When a MoTa2(105) slab [#139] is calculated with r2SCAN, the specific surface energy is 2.94 J m-2.
When the (0001) surface of LuZnFeO4 [R3m] is calculated with r²SCAN+U (remark: may be polar), the specific surface energy is 1.39 J m-2.